Computed values

Pd2SnSe3 (space group P-3), neutral interstitial Pd, 36 atoms per supercell by mBEEF => density of states within about 0.4 eV of the Fermi energy 0.480 states/eV per atom
Ga3Bi (space group P4mm), Si at the Ga position (next to 4 Bi and 4 Ga), substituted fraction x = 1/24 by hybrid DFT (HSE06) => density of states within about 0.4 eV of the Fermi energy 0.401 states/eV per atom
Ru3Co5Si8 (space group R3), neutral Co vacancy (next to 7 Si), 32 atoms per supercell by DFT (r2SCAN) => density of states within about 0.4 eV of the Fermi energy 0.276 states/eV per atom, spin polarisation of the electronic states near the Fermi level -24.69 %, total spin moment per cell 6.791 μ_B, largest atomic spin magnetic moment 0.967 μ_B
Ca2Zn3Ga4Si (space group C222), Cd at the Ga position (site 3 of 3), substituted fraction x = 1/12 by DFT-PBEsol => density of states within about 0.4 eV of the Fermi energy 0.259 states/eV per atom
Hf3TaS7Se (space group P3m1), neutral Hf vacancy (site 3 of 3), 36-atom cell by vdW-DF-C09 => density of states within about 0.4 eV of the Fermi energy 0.309 states/eV per atom
CaY2Cu2Al7 (space group R-3m) by hybrid DFT (HSE06) => density of states within about 0.4 eV of the Fermi energy 0.309 states/eV per atom
TiVMo2Pd2 (space group Imma) by r2SCAN+SOC => density of states within about 0.4 eV of the Fermi energy 0.634 states/eV per atom, E_mix (ref. VMoPd and TiMoPd, both P4/nmm) -9.198 meV per atom
Ga4AlN2P3 (space group Cm) by DFT-PBEsol => density of states within about 0.4 eV of the Fermi energy 0.067 states/eV per atom